DFT results

1. (110) face of bare copper, ordered monolayer of the phosphonic acid C12H27O3P (R-PO(OH)2 → RPO3H* + ½ H2, R = dodecyl), coverage 3.72 molecules nm⁻², 1 per surface cell: rev-vdW-DF2 (remark: this kind of calculation missed its lab check) molecular layer thickness, taken as the vertical distance from the uncoated surface's top atom to the layer's top atom, H not counted 12.8 Å
2. bare rutile TiO2(110), ordered monolayer of the carboxylic acid C12H24O2 (R-COOH → RCOO* + H*, R = undecyl, H* on a surface anion), 5.23 molecules per nm², 2 per cell: rev-vdW-DF2 (remark: this kind of calculation missed its lab check; sensitive to the slab's thickness; not every molecule is bonded to the surface; protons moved, so the layer isn't quite the equation's product) molecular layer thickness, taken as the vertical distance from the uncoated surface's top atom to the layer's top atom, H not counted 15.0 Å